DFT results

The band of the O-H stretch of OH bonded to Hf and In (one mode per cell) at the reacting site after the step O-HfCl3* + H2O → O-HfCl2(OH)* + HCl (earlier: HfCl4 binds at O-H and loses Cl as HCl) on amorphous InGaZnO4 surface with 6.9 OH groups per nm² (1.2 nm² per periodic cell) was studied in r2SCAN+rVV10 (remark: one small patch, and a learned potential made the glass; other bonds also changed, which the equation doesn't show; the product may have lower forms), where its average length of the bonds undergoing the stretching vibration equals 0.965 angstrom and its bond-projected interatomic force constant in Cartesian coordinates equals 48.5 eV/Å². Within DFT-LDA, P42/nmc Ce:ZrO2 (12.5% Ce on the cation sublattice, dopants filling adjacent (100) cation planes in sequence, indexed in the polar-phase cell) (fully relaxed Zr28Ce4O64 supercell) (remark: not checked against measurements) is found to have an average ion-clamped dielectric constant ε_∞ of 5.90. Within HSE06 ΔSCF on r2SCAN+rVV10 geometries, a Si atom (in C4H12NSi; bonded to 2 H and N, and to O of the surface) of the adsorbed product of the step O-H* + SiH2(NEt2)2 → O-SiH2(NEt2)* + HNEt2 on hydroxylated monoclinic HfO2(-111) slab carrying 2.3 terminal OH groups, 2.3 bridging OH groups and 2.3 H2O molecules per square nanometer of surface (surface coverage 0.76 nm⁻²) (remark: not checked against measurements; the product may have lower forms) is found to have a Si 2p3/2 CLS relative to gas-phase SiH2(NEt2)2 reference (Si bonded to 2 H and 2 N) of -0.22 eV. The N-Si pair (N_O–Si_Zr) in monoclinic O2Zr (q = -1, 4-coordinate O site, point group C1) was studied in RPBE at r2SCAN's lattice, where its interatomic distance d_Si–O from the defect Si, averaged over 3 adjacent O atoms equals 1.687 angstrom and its N-Si bond distance at the defect site equals 1.768 angstrom. Within ωB97M-V/SMD//B3LYP-D4, the breaking of the Si-N bond of the SiN_x model cluster Si(NH2)F2-NHSiH3 by the H3PO4/H3O⁺ pair in water (associative reaction path, 1 M etchant as a preformed complex, 3 added explicit waters) (remark: this method missed its lab check) is found to have an electronic energy of the entrance-channel complex relative to the separated-reactant asymptote of -55.3 kJ mol⁻¹, an electronic energy of the first intermediate (adduct) relative to the separated reactants of -112.4 kJ mol⁻¹, a relative electronic energy of TS2 (H transfer, separated reactants as zero) of -79.9 kJ mol⁻¹, a relative electronic energy of the second intermediate (adduct, separated reactants set to zero) of -123.7 kJ mol⁻¹, an electronic energy at the third saddle point (forming Si···O bond) with the separated reactants taken as zero of -108.9 kJ mol⁻¹ and a relative electronic energy of intermediate 3 (adduct, separated reactants as zero) of -176.2 kJ mol⁻¹. c-CH2CH2CH2CHCH on RuAl(110) with mixed Al/Ru termination was studied in rev-vdW-DF2 (remark: this method missed its lab check), where its adsorption energy ΔE_ads (exothermic negative) equals -1.41 eV and its energy of formation from CH4(g) and H2(g) equals 3.40 eV. Within r2SCAN ΔSCF, an In atom (neighbours O at 2.06, 2.07, 2.15, 2.17 and 2.62 Å; nearest metal Ga at 2.93 Å; 2.51 Å from the defect) at an O vacancy (charge +2; the missing O was bonded to 1 In, 1 Ga and 2 Zn; nearest metals Ga at 2.2 Å, Zn at 2.2 Å, Zn at 2.3 Å, In at 2.5 Å and Zn at 2.9 Å) in amorphous multicomponent oxide with In, Ga and Zn cations in a mole ratio of 1:3:6 (remark: not checked against measurements; a learned potential made the glass; without the cell's charged background, about 0.2 eV higher per unit of positive charge) is found to have an In 3d chemical shift in binding energy, referenced to the average of all In sites in the defect-free film of 0.66 eV. A Zn atom (bonded to 4 O; 3.95 Å from the defect) at an O vacancy holding two H (charge 0; as two H on metals; the missing O was bonded to 3 In and 1 Zn; nearest metals In at 1.7 Å, Zn at 2.3 Å, In at 2.4 Å, In at 2.7 Å and In at 3.6 Å) in amorphous indium-zinc oxide (1:3 In:Zn) was studied in r²SCAN (remark: such values missed their lab check; a learned potential made the glass), where its ⁶⁷Zn quadrupole coupling constant (C_Q) equals 19.4 MHz and its EFG asymmetry parameter η equals 0.38. interstitial Cu at the Σ7 (21-30) twin boundary in WC-type TaN (one solute atom per 0.90 nm²) was studied in RPBE (remark: not checked against measurements; it's nearly two separate defects in one place), where its E_seg,min (bulk interstitial reference in TaN, negative = bound) equals -5.84 eV. Within LAK on r2SCAN geometries, an H atom (neighbours In at 1.83 Å (which has 5 O), In at 2.27 Å (5 O), In at 2.40 Å (5 O); nearest O at 2.70 and 2.81 Å) at interstitial H (charge -1; as H on metal; nearest metals In at 1.8 Å, In at 2.3 Å, In at 2.4 Å, In at 3.6 Å and In at 3.7 Å) in amorphous indium-zinc oxide (5:1 In:Zn) (remark: such values missed their lab check, which had only other elements; a learned potential made the glass; usually not the lowest form at this charge; includes a lasting rearrangement of the glass) is found to have a quadrupolar coupling C_Q(²H) of 0.048 MHz and an EFG asymmetry parameter η of 0.45. Within r2SCAN with a full core hole, an O atom (neighbours Ga at 1.83 Å (which has 5 O), Ga at 1.83 Å (5 O), Ga at 2.04 Å (5 O)) in amorphous indium-gallium oxide (1:5 In:Ga) (undefected host, quenched structure no. 3, broadening width 1 eV, energies corrected to reproduce the experimental peak in ZnO) (remark: not checked against measurements; a learned potential made the glass) is found to have a σ_peak (O K-edge absorption, 1st of 3 peaks) of 1.34 Mb, a X-ray absorption cross-section σ at the 2nd of 3 O K-edge peaks of 0.76 Mb and a σ_peak (O K-edge XAS, peak 3 of 3) of 0.53 Mb. a V_O carrying 2 extra F atoms near the amorphous SiO2/orthorhombic Hf0.5Zr0.5O2(100) interface (in the amorphous SiO2, 1.9 Å away from interface 1) was studied in r²SCAN (remark: one site in one model; shallow levels aren't counted), where its stable charge across the gap of orthorhombic Hf0.5Zr0.5O2 equals 0.00 e.